Computed values

- Li1 N12 Na2 Nb3 Sc6 (space group Fmm2): DFT (r2SCAN) V/N 11.3 Å^3/atom
- intermetallic Ti₃Fe₂Cu (space group P4/mmm): EAM (force field) V/N 14.3 Å^3/atom
- Sc3IrRhSn (space group I4/mmm): DFT (r2SCAN) V/N 18.8 Å^3/atom
- Ti4InAg5Al6 (space group Fmmm): MACE-MPA-0 (machine-learned potential) V/N 16.7 Å^3/atom
- As1 Cd1 Pb1 Sb1 (space group I2₁2₁2₁): DFT (r2SCAN) V/N 33.2 Å^3/atom
- Pb1 S1 Sn1 Te1 (space group Pmmm): SevenNet-0 (machine-learned potential) V/N 30.4 Å^3/atom
- As1 S2 (space group P3̄m1): rev-vdW-DF2 V/N 20.0 Å^3/atom
- intermetallic Ir₄Co (space group I4/m): DFT (PBEsol) V/N 13.4 Å^3/atom
- gallium aluminum arsenide Ga₃Al₂As₅ (space group C2/m): DFT (r2SCAN) V/N 18.7 Å^3/atom
- Sc3In2Se6 (space group C2/m): SevenNet-0 (machine-learned potential) V/N 26.9 Å^3/atom
- intermetallic RhCo₂Pt (space group I4̄m2): DFT (r2SCAN) V/N 13.0 Å^3/atom
- intermetallic Ag₇Cu₂ (space group P1̄): MEAM (force field) V/N 15.7 Å^3/atom